DFT results

According to GGA-PBEsol, Cs$_{2}$K$_{3}$ClI$_{4}$ (Immm, orthorhombic) (remark: doubtful: the cell and its end members may not have kept one structure) has an energy of mixing from Cs5ClI4 and K5ClI4 in the Immm structure of 12.44 meV/atom.
At the r²SCAN level, Cs$_{4}$KClI$_{4}$ (Immm, orthorhombic) (remark: doubtful: the cell and its end members may not have kept one structure) shows an energy of mixing from Cs5ClI4 and K5ClI4 in the Immm structure of 8.104 meV/atom.